First-principles data

K2Cd2STeSe (Cm) was studied in MACE-MPA-0 (machine-learned potential), where its volume equals 32.7 Å³/atom.